Computed values

| Crystal | Symmetry | System | Method | Remark | Result |
|---|---|---|---|---|---|
| Sc5SiTe4 | I4/m, no. 87 | (001) slab | RPBE | - | hydrogen adsorption energy calculated with the RPBE functional 0.15 eV |
| B3MnV | Cmcm, no. 63 | (010) slab | RPBE | - | hydrogen adsorption energy calculated with the RPBE functional 0.02 eV; OH adsorption energy (RPBE) -0.14 eV; difference in adsorption energy (H minus OH) calculated with the RPBE functional 0.15 eV |
| half-Heusler BiPdSc | F-43m, no. 216 | (100) slab | RPBE | - | hydrogen adsorption energy calculated with the RPBE functional 0.12 eV |
| Au3InMg4 | R-3m, no. 166 | (10-10) slab, slab: large | RPBE | - | hydrogen adsorption energy calculated with the RPBE functional 0.08 eV |
| YMoC2 | Pnma | (101) surface, slab: large | RPBE | - | hydrogen adsorption energy calculated with the RPBE functional -0.99 eV |
| Bi2OSe2 | P4/nmm, no. 129 | (001) slab | RPBE | - | hydrogen adsorption energy calculated with the RPBE functional 1.24 eV |
| NTaZr | P4/nmm, no. 129 | (001) slab, slab: large | RPBE | - | hydrogen adsorption energy calculated with the RPBE functional 0.27 eV; nitrogen adsorption energy calculated with the RPBE functional 1.29 eV; hydrogen adsorption energy minus nitrogen adsorption energy calculated with the RPBE functional -1.016 eV |
| MnP-type GeNi | - | (011) slab | RPBE | - | hydrogen adsorption energy calculated with the RPBE functional 0.01 eV; sulfur adsorption energy calculated with the RPBE functional -0.60 eV; hydrogen adsorption energy minus sulfur adsorption energy calculated with the RPBE functional 0.60 eV |
| SbSe | P-3m1, no. 164 | (0001) slab | RPBE | - | hydrogen adsorption energy calculated with the RPBE functional 1.13 eV |
| Pt2SrZn4 | P4_2/mnm, no. 136 | (100) slab | RPBE | - | hydrogen adsorption energy calculated with the RPBE functional -0.02 eV |
| fcc Pt | - | (111) slab | RPBE | - | hydrogen adsorption energy calculated with the RPBE functional -0.33 eV; oxygen adsorption energy calculated with the RPBE functional 1.50 eV; hydrogen adsorption energy minus oxygen adsorption energy calculated with the RPBE functional -1.82 eV |
| InOSr3 | Pm-3m, no. 221 | (100) slab | RPBE | - | hydrogen adsorption energy calculated with the RPBE functional -0.52 eV; NH2 adsorption energy (RPBE) -0.82 eV; difference in adsorption energy (H minus NH2) calculated with the RPBE functional 0.30 eV |
| NbTe3 | Cmcm, no. 63 | (010) slab | RPBE | - | hydrogen adsorption energy calculated with the RPBE functional 0.57 eV |
| Ir2YZr3 | Pmc2_1, no. 26 | (010) slab | RPBE | - | hydrogen adsorption energy calculated with the RPBE functional -0.78 eV |
| MoNTa | P4/nmm, no. 129 | (001) slab, slab: large | RPBE | - | hydrogen adsorption energy calculated with the RPBE functional -0.28 eV |
| YPd2In2 | P21/m | - | RPBE | - | hydrogen adsorption energy calculated with the RPBE functional -0.50 eV; hydrogen adsorption energy minus sulfur adsorption energy calculated with the RPBE functional 2.11 eV |
| Ni2Pb | P63/mmc | (0001) surface | RPBE | - | hydrogen adsorption energy calculated with the RPBE functional -0.08 eV; sulfur adsorption energy calculated with the RPBE functional -0.793 eV; hydrogen adsorption energy minus sulfur adsorption energy calculated with the RPBE functional 0.71 eV |
| Hf4C3O | Cmmm | (201) surface, slab: large | RPBE | - | hydrogen adsorption energy calculated with the RPBE functional -0.04 eV |
| In4Pd4Sr3 | I-43m, no. 217 | - | RPBE | −0.44 eV on another face | hydrogen adsorption energy calculated with the RPBE functional -0.19 eV |
| ordered Mg0.2Zn0.8Se | I-4, no. 82 | (210) slab | RPBE | - | hydrogen adsorption energy calculated with the RPBE functional 1.86 eV |
| FeNi4 | Cmmm, no. 65 | (151) slab | RPBE | - | hydrogen adsorption energy calculated with the RPBE functional -0.43 eV; OH adsorption energy (RPBE) -0.14 eV; difference in adsorption energy (H minus OH) calculated with the RPBE functional -0.30 eV |
| PbPd8 | I4/mmm, no. 139 | (301) slab | RPBE | - | hydrogen adsorption energy calculated with the RPBE functional -0.47 eV |
| chalcopyrite BeSiAs2 | I-42d | (110) surface | RPBE | - | hydrogen adsorption energy calculated with the RPBE functional -0.20 eV |
| GeMn | P2_13, no. 198 | (110) slab | RPBE | - | hydrogen adsorption energy calculated with the RPBE functional -0.12 eV; nitrogen adsorption energy calculated with the RPBE functional -0.32 eV; hydrogen adsorption energy minus nitrogen adsorption energy calculated with the RPBE functional 0.20 eV |
| TbNi2Sb2 | P4/nmm | (112) surface | RPBE | - | hydrogen adsorption energy calculated with the RPBE functional -0.41 eV; CO adsorption energy (RPBE) -1.34 eV; difference in adsorption energy (H minus CO) calculated with the RPBE functional 0.93 eV |
| CSiZr3 | Cmcm, no. 63 | (130) slab | RPBE | - | hydrogen adsorption energy calculated with the RPBE functional -1.27 eV |
| W2NiB2 | Immm | (112) surface | RPBE | - | hydrogen adsorption energy calculated with the RPBE functional -0.67 eV |
| AgGa2 | P4/mmm, no. 123 | (001) slab | RPBE | relaxed again to a volume 12% larger than its try's | hydrogen adsorption energy calculated with the RPBE functional 0.26 eV; OH adsorption energy (RPBE) 0.03 eV; difference in adsorption energy (H minus OH) calculated with the RPBE functional 0.23 eV |
| GaNTi3 | Pm-3m, no. 221 | (100) slab | RPBE | - | hydrogen adsorption energy calculated with the RPBE functional -0.548 eV |
| ReSiZr | P-62m, no. 189 | (11-21) slab | RPBE | - | hydrogen adsorption energy calculated with the RPBE functional -1.14 eV; sulfur adsorption energy calculated with the RPBE functional -2.94 eV; hydrogen adsorption energy minus sulfur adsorption energy calculated with the RPBE functional 1.80 eV |
| C3Ti2W2 | R-3m, no. 166 | (10-17) slab, slab: large | RPBE | - | hydrogen adsorption energy calculated with the RPBE functional -0.55 eV; OH adsorption energy (RPBE) -0.47 eV; difference in adsorption energy (H minus OH) calculated with the RPBE functional -0.08 eV |
| BaP2Pd4 | Cmmm, no. 65 | (010) slab | RPBE | - | hydrogen adsorption energy calculated with the RPBE functional 0.03 eV |